Calculated properties

crystal	symmetry	system	functional	result
B1 SrO	-	uniaxially strained by +2.25% along [001], zero transverse strain	rigid-ion Morse (force field)	E(ε) − E(0) 4.161 meV per atom; uniaxial stress (tension positive) 3.304 GPa
cubic CeO2	-	+1.6% [110] uniaxial strain	PET-OMat-S (machine-learned potential)	E(ε) − E(0) 1.604 meV per atom; uniaxial stress (tension positive) 2.326 GPa
B3N2P	I-4m2	+1.5% uniaxial strain along [100]	DFT-PBEsol	E(ε) − E(0) 2.882 meV per atom; uniaxial stress (tension positive) 8.251 GPa
Cs3PS3	R3m	+1.5% uniaxial strain along [1-100], other dimensions held	MACE-MPA-0 (machine-learned potential)	E(ε) − E(0) 0.504 meV per atom; uniaxial stress (tension positive) 0.296 GPa
ordered Cd0.6Zn0.4S0.2Te0.8	Cm, no. 8	(010) biaxial strain, ε_∥ = -3.6%, ε_⊥ = 0	DFT-PBEsol	E(ε) − E(0) 28.45 meV per atom; mean in-plane stress σ_∥ (positive = tensile) -4.618 GPa
Al3YO6	R3, no. 146	+0.75% [0001] uniaxial strain	SCAN+rVV10	E(ε) − E(0) 0.425 meV per atom; uniaxial stress (tension positive) 2.205 GPa
ordered Cs0.5K0.25Rb0.25CaSb	I4mm, no. 107	-1.5% [100] uniaxial strain	DFT-r2SCAN	E(ε) − E(0) 0.975 meV per atom; uniaxial stress (tension positive) -0.499 GPa
TiSi2C3	P3m1, no. 156	-0.5% biaxial strain parallel to (10-10)	rSCAN	E(ε) − E(0) 0.867 meV per atom; mean in-plane stress σ_∥ (positive = tensile) -2.339 GPa